PBE+D3(BJ) predicts that CdCl2-type CdBr2 (R-3m) has a volume per atom of 29.1 A^3/atom. PET-OMAD-S (machine-learned potential) predicts that ordered Ta0.5Nb0.5C (No. 187) has a volume per atom of 11.3 A^3/atom.